crystal & symmetry & method & remark & result \\
\hline
WMn$_2$B$_4$ & Immm & PBEsol & - & largest atomic magnetic moment 1.58 μ_B; saturation magnetization 0.67 T; abs(P(E$_F$)) 38 %; energy of the lowest non-ferromagnetic order relative to the ferromagnetic state 27 meV per magnetic atom \\
CrZr31O15N33 & P1 & r²SCAN & the magnetic order is undecided & largest atomic magnetic moment 1.05 μ_B \\
MnBe2P2 & P-3m1 & r²SCAN & - & largest atomic magnetic moment 4.26 μ_B; saturation magnetization 0.00 T; energy of the lowest non-ferromagnetic order relative to the ferromagnetic state -56 meV per magnetic atom \\
Ta$_3$WSe$_8$ & Cm & r2SCAN+rVV10 & the magnetic order is undecided & largest atomic magnetic moment 0.23 μ_B; saturation magnetization 0.04 T; abs(P(E$_F$)) 38 %; energy of the lowest non-ferromagnetic order relative to the ferromagnetic state 0.0 meV per magnetic atom \\
Sm$_3$NiAlO$_7$ & P6$_3$ & r²SCAN & 4f moments left out; the magnetic order is undecided & largest atomic magnetic moment 1.56 μ_B; saturation magnetization 0.15 T; energy of the lowest non-ferromagnetic order relative to the ferromagnetic state 0.0 meV per magnetic atom \\
Cr$_3$Nb$_9$S$_{16}$ & C2/m & r²SCAN & the magnetic order is undecided & largest atomic magnetic moment 3.43 μ_B; saturation magnetization 0.13 T; abs(P(E$_F$)) 25 % \\
CuZn$_2$Al$_3$O$_8$ & R$\bar{3}$m & r²SCAN & - & largest atomic magnetic moment 0.99 μ_B; saturation magnetization 0.00 T; energy of the lowest non-ferromagnetic order relative to the ferromagnetic state -46 meV per magnetic atom \\
NaAl7Cr7Sb8TeO48 & Cmm2 & r2SCAN+U & the magnetic order is undecided & largest atomic magnetic moment 1.79 μ_B; saturation magnetization 0.22 T; energy of the lowest non-ferromagnetic order relative to the ferromagnetic state 0.0 meV per magnetic atom \\
tau-boride Ni$_{21}$B$_6$Sb$_2$ & - & r²SCAN & - & largest atomic magnetic moment 0.55 μ_B; saturation magnetization 0.06 T; abs(P(E$_F$)) 24 %; energy of the lowest non-ferromagnetic order relative to the ferromagnetic state 17 meV per magnetic atom \\
Ni(NO3)2 & R-3 & r2SCAN+U+rVV10 & - & largest atomic magnetic moment 1.68 μ_B; saturation magnetization 0.00 T; energy of the lowest non-ferromagnetic order relative to the ferromagnetic state -27 meV per magnetic atom \\
CrGeTe2 & P4/mmm & r2SCAN+rVV10 & - & largest atomic magnetic moment 3.87 μ_B; saturation magnetization 0.48 T; abs(P(E$_F$)) 100 %; energy of the lowest non-ferromagnetic order relative to the ferromagnetic state 38 meV per magnetic atom \\
LaCu$_2$NiFe$_4$O$_{12}$ & Immm & r2SCAN+U & - & largest atomic magnetic moment 3.90 μ_B; saturation magnetization 0.00 T; energy of the lowest non-ferromagnetic order relative to the ferromagnetic state -133 meV per magnetic atom \\
Ni2Pt & P21/m & r²SCAN & - & largest atomic magnetic moment 0.99 μ_B; saturation magnetization 0.63 T; abs(P(E$_F$)) 63 %; energy of the lowest non-ferromagnetic order relative to the ferromagnetic state 14 meV per magnetic atom \\
GdMgAlSiN$_4$ & I$\bar{4}$ & HSE06 & the magnetic order is undecided & largest atomic magnetic moment 6.90 μ_B; saturation magnetization 0.00 T; energy of the lowest non-ferromagnetic order relative to the ferromagnetic state 0.0 meV per magnetic atom \\
CaMn$_3$O$_6$ & P2$_1$/c & r2SCAN+U & - & largest atomic magnetic moment 3.32 μ_B; saturation magnetization 0.00 T; energy of the lowest non-ferromagnetic order relative to the ferromagnetic state -13 meV per magnetic atom \\
ZnMo$_2$O$_4$ & Fd$\bar{3}$m & HSE06 & - & largest atomic magnetic moment 1.58 μ_B; saturation magnetization 0.00 T \\
V6MoSe14 & P63/m & r2SCAN+D4 & - & largest atomic magnetic moment 1.03 μ_B; saturation magnetization 0.00 T; energy of the lowest non-ferromagnetic order relative to the ferromagnetic state -2 meV per magnetic atom \\
Ba7LaCu4(CO4)(AsO4)7 & Pm & r2SCAN+U & - & largest atomic magnetic moment 0.71 μ_B; saturation magnetization 0.00 T; energy of the lowest non-ferromagnetic order relative to the ferromagnetic state -10 meV per magnetic atom \\
Ac$_2$CuO$_4$ & Pbcm & r²SCAN & - & largest atomic magnetic moment 0.50 μ_B; saturation magnetization 0.00 T; energy of the lowest non-ferromagnetic order relative to the ferromagnetic state -84 meV per magnetic atom \\
Mg$_2$FeIr$_2$ & C2/m & r²SCAN & - & largest atomic magnetic moment 3.09 μ_B; saturation magnetization 0.00 T; abs(P(E$_F$)) 0.00 %; energy of the lowest non-ferromagnetic order relative to the ferromagnetic state -68 meV per magnetic atom \\
Ca$_5$LaCoGe$_5$ & P2$_1$/m & r²SCAN & - & largest atomic magnetic moment 1.47 μ_B; saturation magnetization 0.00 T; abs(P(E$_F$)) 0.00 %; energy of the lowest non-ferromagnetic order relative to the ferromagnetic state -51 meV per magnetic atom \\
LiBa$_7$Ca$_8$(O$_2$)$_{16}$ & P1 & PBE0 & the magnetic order is undecided & largest atomic magnetic moment 0.31 μ_B; saturation magnetization 0.02 T \\
Sc$_2$Cr$_3$N$_6$ & P6$_3$/mcm & r²SCAN & - & largest atomic magnetic moment 0.98 μ_B; saturation magnetization 0.00 T; abs(P(E$_F$)) 98 %; energy of the lowest non-ferromagnetic order relative to the ferromagnetic state -22 meV per magnetic atom \\
Ba12Sr4Ca7Mo8O45(BO3) & Cm & HSE06 & the magnetic order is undecided & largest atomic magnetic moment 0.23 μ_B; saturation magnetization 0.01 T \\